Computed values

[r2SCAN ΔSCF] 2H-WSe2 [P63/mmc], interstitial H, 2H polytype, at the measured lattice, charge +1, atom: W with 1 H at 1.91 Å and 6 Se at 2.52 to 2.55 Å, 1.9 Å from the defect (remark: such values missed their lab check, which had only other elements): ΔE_B(W 4f) relative to the perfect crystal = 0.72 eV, initial-state component of the tungsten 4f XPS chemical shift, referenced to the defect-free host = 0.70 eV, final-state contribution to the W 4f core-level shift relative to the perfect crystal = 0.02 eV
[PBEsol ΔSCF on r2SCAN geometries] 2H-tungsten disulphide, (H_i–C_S) defect complex, 2H polytype, at the measured lattice, charge -1, atom: W with 1 C at 2.11 Å and 5 S at 2.40 to 2.41 Å, 2.1 Å from the defect (remark: such values missed their lab check, which had only other elements): ΔE_B(W 4f) relative to the perfect crystal = -0.69 eV